Simulation summary

rhombohedral CsCdN3O6 (R3), Vac_N^{×}, 33-atom cell, from the pure elements
functional: HSE06
energy of formation: 1.16 eV

tetragonal HfV2WN2 (P4mm)
functional: r2SCAN
formation enthalpy: -0.86 eV atom⁻¹

LaBiO4, slab model of the (001) surface, about 10 Å thick (on the ordered crystal's own axes), with Se for the outermost O
functional: PBEsol
theoretical bandgap: 0.16 eV

hexagonal Zr4AlN3 (P63/mmc), Vac_N^{×} (site 1 of 2), 48-atom cell, from the pure elements
functional: r2SCAN
energy of formation: 3.75 eV

rhombohedral Ti3Nb2Al2C3 (R-3m), Ti_Nb^{×}, 40-atom cell
functional: r2SCAN
avg. 1NN radial relaxation around the defect (+ outward, − inward): -0.022 Å
maximum host-atom displacement: 0.026 Å

Fe4CoAl2 (R-3m), neutral Fe-on-Co antisite, 28-atom cell
functional: r2SCAN
DOS within ~0.4 eV of E_F: 0.620 states/eV per atom
spin polarisation near the Fermi level: -36.37 %
total spin moment m_s of the cell: 44.1 μ_B
highest spin moment of any atom: 2.711 μ_B

tetragonal CaMn4Ge6 (I-42m), (100)-oriented surface, 9.5 Å film
functional: HSE06
remark: doubtful
electron work function: 4.23 eV

tetragonal ordered NbW0.5Mo0.5 (P4/mmm), Mo_Nb^{×}, 32-atom cell
functional: HSE03
DOS within ~0.4 eV of E_F: 0.583 states/eV per atom